{"formula": "amorphous InGaZnO4 of low density (5.53 g/cm³)", "case": "O atom (neighbours Ga at 1.82 Å (which has 4 O), Zn at 2.02 Å (5 O), In at 2.08 Å (5 O); 2.38 Å from the defect) at an O vacancy (charge +2; the missing O was bonded to 1 In and 2 Ga; nearest metals In at 2.3 Å, Ga at 2.5 Å, Zn at 2.9 Å, Ga at 3.1 Å and Ga at 3.5 Å)", "xc": "r²SCAN", "remark": "not checked against measurements; a learned potential made the glass; without the cell's charged background, about 0.2 eV higher per unit of positive charge; with the core hole its sign may differ", "O 1s XPS binding energy shift (initial-state approximation) referenced to the mean of all O sites in the defect-free film [eV]": 0.28, "initial-state oxygen 1s core-electron binding energy minus that of the same atom without the defect [eV]": 0.77}